Computed values

Fe₂NbLiSiP [P4/nmm] by r²SCAN => ΔEf -0.6 eV atom⁻¹
InGe₂ [P3̄m1] by r²SCAN => mean atomic volume 25 Å³ per atom
NaAgCuAuS2 [I-4m2] by r²SCAN => mean atomic volume 20 Å³ per atom
ScSrO [P4/nmm] by r²SCAN (remark: the magnetic order is undecided) => net spin moment 0.0 μB/atom
Cu₃SrO₃ [Cmmm] by r²SCAN => crystal density 5.98 g/cm^3, energy relative to competing phases 28 meV per atom, cohesive energy per atom 4.44 eV atom⁻¹, density of states at the Fermi energy 0.10 per eV per atom
Co₃Th [Cmcm], (110)-oriented surface by r²SCAN (remark: perhaps lowered by a distortion) => γ_surf 1.3 J/m²
AlZn₂AgO₄ [I4̄2m] by r²SCAN => crystal density 5.65 g/cm^3, energy relative to competing phases 91 meV per atom, cohesive energy per atom 4.41 eV atom⁻¹
HfCo₂ZnO₆ [C2/m] by r2SCAN+U => ΔEf -2.1 eV atom⁻¹